Q: What does GGA-PBEsol give for Na2SiSeO6 in R3, No. 146?
A: The elastic modulus C33 is 136.0 GPa, the elastic modulus C44 is 35.05 GPa, the Hill-averaged Poisson ratio is 0.256, the longitudinal acoustic velocity (polycrystalline average) is 6.838 km/s, the polycrystalline transverse sound velocity is 3.918 km/s and the Debye temperature Θ_D from the average sound velocity is 589.0 K.

Task: estimate the GGA-PBEsol result for ordered PbGe0.5Si3.5 in R3m, No. 160.
Answer: elastic modulus C33 135.4 GPa, elastic modulus C44 35.52 GPa, Hill-averaged Poisson ratio 0.271, longitudinal acoustic velocity (polycrystalline average) 4.864 km/s, polycrystalline transverse sound velocity 2.728 km/s and Debye temperature Θ_D from the average sound velocity 314.9 K

Task: estimate the HSE result for the yttrium ruthenium copper carbide YRu2Cu2C in P4/mmm, No. 123.
Answer: elastic modulus C33 238.2 GPa, elastic modulus C44 27.99 GPa, Hill-averaged Poisson ratio 0.352, longitudinal acoustic velocity (polycrystalline average) 5.615 km/s, polycrystalline transverse sound velocity 2.683 km/s and Debye temperature Θ_D from the average sound velocity 369.4 K

Task: estimate the GGA-PBEsol result for the Ba-Ni-Cu compound BaNi2Cu3 in P6/mmm, No. 191.
Answer: elastic modulus C33 195.4 GPa, elastic modulus C44 59.04 GPa, direction-averaged Drude plasma frequency 4.040 eV, ab-plane unscreened plasma frequency 3.974 eV, free-carrier plasma energy in the c direction 4.170 eV and ⟨ρλ⟩ (orientational average) 15.16 10⁻¹⁶ Ω m²

Q: What does GGA-PBEsol give for Ta2WC2Si in I4mm, No. 107?
A: The elastic modulus C33 is 388.3 GPa, the elastic modulus C44 is 92.74 GPa, the direction-averaged Drude plasma frequency is 4.149 eV, the ab-plane unscreened plasma frequency is 5.017 eV, the free-carrier plasma energy in the c direction is 1.136 eV and the ⟨ρλ⟩ (orientational average) is 13.37 10⁻¹⁶ Ω m².

Q: What does WC give for the tin silicide SnSi5 in I-4m2, No. 119?
A: The elastic modulus C33 is 131.8 GPa, the elastic modulus C44 is 60.73 GPa, the Hill-averaged Poisson ratio is 0.238, the H_V (empirical estimate) is 7.727 GPa, the longitudinal acoustic velocity (polycrystalline average) is 6.826 km/s and the polycrystalline transverse sound velocity is 4.001 km/s.

Q: What does GGA-PBEsol give for the Ti-Nb-Cu-Al compound TiNbCuAl3 in R3m, No. 160?
A: The elastic modulus C33 is 299.7 GPa, the elastic modulus C44 is 107.4 GPa, the Hill-averaged Poisson ratio is 0.199, the longitudinal acoustic velocity (polycrystalline average) is 7.388 km/s, the polycrystalline transverse sound velocity is 4.529 km/s and the Debye temperature Θ_D from the average sound velocity is 605.4 K.

Q: What does GGA-PBEsol give for InGa5P3As3 in P3m1, No. 156?
A: The elastic modulus C33 is 161.6 GPa, the elastic modulus C44 is 33.90 GPa, the Hill-averaged Poisson ratio is 0.257, the H_V (empirical estimate) is 6.332 GPa, the longitudinal acoustic velocity (polycrystalline average) is 5.129 km/s and the polycrystalline transverse sound velocity is 2.934 km/s.

Task: estimate the GGA-PBEsol result for the Ta-W-Cu compound Ta2W2Cu in I4/mmm, No. 139.
Answer: elastic modulus C33 306.3 GPa, elastic modulus C44 99.73 GPa, direction-averaged Drude plasma frequency 4.231 eV, ab-plane unscreened plasma frequency 4.551 eV, free-carrier plasma energy in the c direction 3.505 eV and ⟨ρλ⟩ (orientational average) 12.68 10⁻¹⁶ Ω m²

Task: estimate the HSE result for the Sc-Au-Ga-Al compound ScAuGaAl4 in P4/mmm, No. 123.
Answer: elastic modulus C33 130.3 GPa, elastic modulus C44 12.82 GPa, Hill-averaged Poisson ratio 0.363, longitudinal acoustic velocity (polycrystalline average) 4.784 km/s, polycrystalline transverse sound velocity 2.216 km/s and Debye temperature Θ_D from the average sound velocity 284.6 K

Task: estimate the WC result for GaBP2 in P-4m2, No. 115.
Answer: elastic modulus C33 230.0 GPa, elastic modulus C44 95.98 GPa, Hill-averaged Poisson ratio 0.224, H_V (empirical estimate) 12.10 GPa, longitudinal acoustic velocity (polycrystalline average) 7.741 km/s and polycrystalline transverse sound velocity 4.617 km/s

Q: What does GGA-PBEsol give for the strontium lutetium antimonide SrLuSb in I4/mmm, No. 139?
A: The elastic modulus C33 is 92.05 GPa, the elastic modulus C44 is 22.77 GPa, the Hill-averaged Poisson ratio is 0.257, the longitudinal acoustic velocity (polycrystalline average) is 3.409 km/s, the polycrystalline transverse sound velocity is 1.949 km/s and the Debye temperature Θ_D from the average sound velocity is 205.7 K.

Task: estimate the GGA-PBEsol result for Ga4C3 in R-3m.
Answer: elastic modulus C33 260.5 GPa, elastic modulus C44 90.03 GPa, Hill-averaged Poisson ratio 0.219, longitudinal acoustic velocity (polycrystalline average) 6.825 km/s, polycrystalline transverse sound velocity 4.096 km/s and Debye temperature Θ_D from the average sound velocity 585.1 K

Task: estimate the GGA-PBEsol result for LaMgAg2In2 in P-3m1.
Answer: elastic modulus C33 61.66 GPa, elastic modulus C44 21.84 GPa, direction-averaged Drude plasma frequency 4.666 eV, ab-plane unscreened plasma frequency 4.487 eV, free-carrier plasma energy in the c direction 5.004 eV and ⟨ρλ⟩ (orientational average) 13.54 10⁻¹⁶ Ω m²

Q: What does GGA-PBEsol give for the lanthanum zirconium bismuth oxide LaZrBiO6 in P312, No. 149?
A: The elastic modulus C33 is 128.6 GPa, the elastic modulus C44 is 54.13 GPa, the Hill-averaged Poisson ratio is 0.330, the longitudinal acoustic velocity (polycrystalline average) is 5.301 km/s, the polycrystalline transverse sound velocity is 2.668 km/s and the Debye temperature Θ_D from the average sound velocity is 360.7 K.

Q: What does GGA-PBEsol give for the Zr-Pt-Ga compound ZrPtGa5 in P4/mmm, No. 123?
A: The elastic modulus C33 is 191.0 GPa, the elastic modulus C44 is 37.29 GPa, the Hill-averaged Poisson ratio is 0.342, the longitudinal acoustic velocity (polycrystalline average) is 4.383 km/s, the polycrystalline transverse sound velocity is 2.150 km/s and the Debye temperature Θ_D from the average sound velocity is 279.1 K.

Q: What does LDA give for K2AgF5 in P4/mmm?
A: The elastic modulus C33 is 97.57 GPa, the elastic modulus C44 is 3.83 GPa, the largest normal-mode wavenumber at the simulation cell's Brillouin-zone center is 592.3 cm^-1, the Hill-averaged Poisson ratio is 0.373, the longitudinal acoustic velocity (polycrystalline average) is 3.511 km/s and the polycrystalline transverse sound velocity is 1.579 km/s.

Q: What does GGA-PBEsol give for Ti3MoAl2 in P4/mmm?
A: The elastic modulus C33 is 178.0 GPa, the elastic modulus C44 is 64.03 GPa, the direction-averaged Drude plasma frequency is 2.640 eV, the ab-plane unscreened plasma frequency is 2.812 eV, the free-carrier plasma energy in the c direction is 2.256 eV and the ⟨ρλ⟩ (orientational average) is 19.89 10⁻¹⁶ Ω m².

Q: What does HSE give for the vanadium indium carbide V3InC2 in P6_3/mmc, No. 194?
A: The elastic modulus C33 is 359.9 GPa, the elastic modulus C44 is 133.6 GPa, the Hill-averaged Poisson ratio is 0.224, the longitudinal acoustic velocity (polycrystalline average) is 7.521 km/s, the polycrystalline transverse sound velocity is 4.486 km/s and the Debye temperature Θ_D from the average sound velocity is 654.9 K.

Q: What does GGA-PBEsol give for CdLaSn in P63/mmc?
A: The elastic modulus C33 is 64.37 GPa, the elastic modulus C44 is 48.15 GPa, the direction-averaged Drude plasma frequency is 3.234 eV, the ab-plane unscreened plasma frequency is 2.873 eV, the free-carrier plasma energy in the c direction is 3.856 eV and the ⟨ρλ⟩ (orientational average) is 20.06 10⁻¹⁶ Ω m².

Task: estimate the GGA-PBEsol result for the Cu-Al-Bi compound CuAlBi in P6_3mc, No. 186.
Answer: elastic modulus C33 91.06 GPa, elastic modulus C44 13.92 GPa, Hill-averaged Poisson ratio 0.372, longitudinal acoustic velocity (polycrystalline average) 3.405 km/s, polycrystalline transverse sound velocity 1.539 km/s and Debye temperature Θ_D from the average sound velocity 187.2 K

Task: estimate the r²SCAN result for the calcium platinum phosphide CaPtP in P6_3/mmc, No. 194.
Answer: elastic modulus C33 115.6 GPa, elastic modulus C44 34.73 GPa, Hill-averaged Poisson ratio 0.329, longitudinal acoustic velocity (polycrystalline average) 4.570 km/s, polycrystalline transverse sound velocity 2.308 km/s and Debye temperature Θ_D from the average sound velocity 283.8 K

Task: estimate the GGA-PBEsol result for the molybdenum tungsten oxide MoWO5 in I4mm, No. 107.
Answer: elastic modulus C33 144.3 GPa, elastic modulus C44 14.94 GPa and Hill-averaged Poisson ratio 0.351

Q: What does GGA-PBEsol give for MgLu2HfO6 in R3?
A: The elastic modulus C33 is 195.7 GPa, the elastic modulus C44 is 72.78 GPa, the Hill-averaged Poisson ratio is 0.289, the longitudinal acoustic velocity (polycrystalline average) is 5.302 km/s, the polycrystalline transverse sound velocity is 2.890 km/s and the Debye temperature Θ_D from the average sound velocity is 415.5 K.

Task: estimate the GGA-PBEsol result for ordered Cd0.2Zn0.8O in I4/mmm, No. 139.
Answer: elastic modulus C33 241.2 GPa, elastic modulus C44 66.72 GPa, Hill-averaged Poisson ratio 0.342, longitudinal acoustic velocity (polycrystalline average) 5.879 km/s, polycrystalline transverse sound velocity 2.878 km/s and Debye temperature Θ_D from the average sound velocity 440.1 K

Q: What does HSE give for the Sc-Cd-Ga compound Sc3CdGa2 in P4/mmm, No. 123?
A: The elastic modulus C33 is 100.4 GPa, the elastic modulus C44 is 76.30 GPa, the Hill-averaged Poisson ratio is 0.265, the longitudinal acoustic velocity (polycrystalline average) is 5.043 km/s, the polycrystalline transverse sound velocity is 2.852 km/s and the Debye temperature Θ_D from the average sound velocity is 349.1 K.

Q: What does rVV10 give for the titanium zirconium platinum sulfide TiZrPtS6 in P3m1, No. 156?
A: The elastic modulus C33 is 41.91 GPa, the elastic modulus C44 is 13.95 GPa and the Hill-averaged Poisson ratio is 0.241.

Task: estimate the GGA-PBEsol result for the strontium gold oxide SrAuO2 in P4/mmm, No. 123.
Answer: elastic modulus C33 131.2 GPa, elastic modulus C44 25.79 GPa, Hill-averaged Poisson ratio 0.309, longitudinal acoustic velocity (polycrystalline average) 4.480 km/s, polycrystalline transverse sound velocity 2.357 km/s and Debye temperature Θ_D from the average sound velocity 319.3 K

Task: estimate the GGA-PBEsol result for Zr2CuAs4 in P-4m2.
Answer: elastic modulus C33 139.7 GPa, elastic modulus C44 69.59 GPa, Hill-averaged Poisson ratio 0.297, longitudinal acoustic velocity (polycrystalline average) 5.218 km/s, polycrystalline transverse sound velocity 2.806 km/s and Debye temperature Θ_D from the average sound velocity 356.1 K

Q: What does GGA-PBEsol give for ordered Ba0.5Ca0.5LiZn in P-3m1, No. 164?
A: The elastic modulus C33 is 25.58 GPa, the elastic modulus C44 is 7.76 GPa, the Hill-averaged Poisson ratio is 0.323, the longitudinal acoustic velocity (polycrystalline average) is 3.094 km/s, the polycrystalline transverse sound velocity is 1.583 km/s and the Debye temperature Θ_D from the average sound velocity is 178.0 K.

Task: estimate the GGA-PBEsol result for the La-Ag-Al compound LaAg2Al2 in I4/mmm, No. 139.
Answer: elastic modulus C33 113.8 GPa, elastic modulus C44 36.57 GPa, direction-averaged Drude plasma frequency 5.158 eV, ab-plane unscreened plasma frequency 4.843 eV, free-carrier plasma energy in the c direction 5.736 eV and ⟨ρλ⟩ (orientational average) 11.74 10⁻¹⁶ Ω m²

Q: What does GGA-PBEsol give for the Sc-Cu-Sn compound Sc3Cu2Sn3 in P-62m, No. 189?
A: The elastic modulus C33 is 102.2 GPa, the elastic modulus C44 is 69.79 GPa, the Hill-averaged Poisson ratio is 0.243, the longitudinal acoustic velocity (polycrystalline average) is 4.619 km/s, the polycrystalline transverse sound velocity is 2.691 km/s and the Debye temperature Θ_D from the average sound velocity is 330.7 K.